Calculated properties

When a neutral vacant Cl site in rhombohedral HgMnRb$_2$Cl$_6$ in R$\bar{3}$ (vs. pure elements, 30 atoms/cell) is calculated with HSE06 (remark: not the ground state; doubtful: it includes the strain energy of another functional's geometry), the formation energy is 2.25 eV.
When a substitutional Sb impurity at the Ta site in tetragonal WTaN in P4/nmm (1-in-8 replacement) is calculated with r²SCAN, the unit-cell parameter a is 3.123 angstrom, the unit cell dimension c is 7.856 angstrom, the ⟨d$_{NN}$⟩ (dopant site, 5-fold coordination) is 2.526 angstrom and the change in cell volume per atom is 2.777 %.